Calculated properties

Within DFT (LDA), hexagonal YLaBr$_3$Cl$_3$ in P-6 (1 + 1 superlattice) is found to have a harmonic mean of the directional hole effective masses of 0.881 m_0.
Within DFT-HSE06, GeZrO4 in Pc is found to have a calculated energy band gap of 5.2 eV.
An ultrathin sheet of InSe was studied in PBE+D4, where its calculated minimum direct band gap equals 1.692 eV.
Within DFT-PBE, Hf2Zr2H7O in Cmm2 (1 + 1 superlattice) is found to have an enthalpy of formation of -0.8 eV atom⁻¹.
Within DFT (LDA), MoW3 in R-3m is found to have a calculated energy band gap of 0.0 eV.
cubic SnRbCsCl$_6$ in F-43m (1 + 1 superlattice) was studied in PET-OMat-S (machine-learned potential), where its modulus of rigidity (Hill average) equals 4.65 GPa, its modulus of elasticity (Hill average) equals 11.88 GPa, its highest Γ-point phonon frequency of the simulation cell equals 282.1 cm^-1, its ν$_{VRH}$ equals 0.277, its isotropic aggregate V$_P$ equals 2.221 km/s and its S-wave velocity of the polycrystalline material equals 1.234 km/s.
A sheet of GeBi2Te4 (two layers, turned 180°, Te over Bi) was studied in DFT-r2SCAN (remark: doubtful), where its CBM depth below vacuum equals 4.1 eV.
Within DFT-r2SCAN, tetragonal EuSrSi$_4$ in I-4m2 is found to have a calculated energy band gap of 0.0 eV.
Within DFT-r2SCAN, tetragonal IrRe$_3$ in I4/mmm is found to have a density of states within about 0.4 eV of the Fermi energy of 0.725 states/eV per atom.
A sheet of InSbSeTe2 (two layers, turned 180°, Te over Se) was studied in DFT (LDA) (remark: doubtful), where its E$_{vac}$ − E$_{VBM}$ equals 5.5 eV.
tetragonal ZnPdTiHf in P4mm (3 + 3 superlattice) was studied in DFT-PBEsol, where its enthalpy of formation equals -0.4 eV atom⁻¹.
orthorhombic Zn$_2$SeS in Pmn2$_1$ was studied in DFT-PBEsol, where its enthalpy of formation equals -0.7 eV atom⁻¹.
An ultrathin sheet of GeBi$_2$SeTe$_3$ (two layers, turned 180°, Te over Bi) was studied in DFT-HSE06 (remark: doubtful: the step to a band edge, which was taken from another method's bands, may not hold here), where its work function equals 4.4 eV.
Within Stillinger-Weber (force field), trigonal Zn$_2$HgCdSe$_4$ in P3m1 (1 + 1 superlattice) is found to have a modulus of rigidity (Hill average) of 26.03 GPa, a modulus of elasticity (Hill average) of 68.17 GPa and a highest Γ-point phonon frequency of the simulation cell of 317.4 cm^-1.
cubic Zr$_4$H$_7$O in P-43m was studied in AM05 (remark: doubtful: it includes the strain energy of another functional's geometry), where its enthalpy of formation equals -1.0 eV atom⁻¹.
FeCoB2 in Pmn21 was studied in DFT-r2SCAN, where its density of states within about 0.4 eV of the Fermi energy equals 0.485 states/eV per atom, its near-E$_F$ spin polarization equals -34.54 % and its maximum site-projected spin moment equals 1.855 Bohr magnetons.
tetragonal PtCoGeSi in P4mm was studied in DFT-PBEsol, where its calculated density equals 10.99 g/cm^3, its mean nearest-neighbour distance equals 2.406 Å, its cell length a equals 3.264 Å, its lattice parameter c equals 5.031 Å and its avg. distance from Pt to its 6 NNs equals 2.492 Å.
Within DFT (LDA), a sheet of WSSe (remark: doubtful) is found to have a CBM depth below vacuum of 3.5 eV.
Within PET-OMat-S+D3(BJ) (machine-learned potential), trigonal GaIn$_3$Te$_2$S$_2$ in P3m1 is found to have a volume per atom of 29 A^3/atom.
An ultrathin sheet of TiSe$_2$ (two layers, turned 180°, Se over Se) was studied in DFT (LDA), where its density of states within about 0.2 eV of the Fermi energy equals 0.287 states/eV per atom and its binding energy per unit area between the two layers equals 0.147 J/m^2.
NbTiGe2 in Pmmm was studied in DFT-PBEsol, where its density of states within about 0.4 eV of the Fermi energy equals 0.580 states/eV per atom.
TaNbCN in P-6m2 (2 + 2 superlattice) was studied in PET-MAD-S 1.6 (machine-learned potential), where its bulk elastic modulus equals 256 GPa.
monoclinic Ga$_4$PAsSb$_2$ in Cm was studied in rSCAN (remark: doubtful: it includes the strain energy of another functional's geometry), where its enthalpy of formation equals -0.3 eV atom⁻¹.
Within r²SCAN+rVV10, an ultrathin sheet of MoS$_2$ is found to have an E$_{vac}$ − E$_{VBM}$ of 6.1 eV.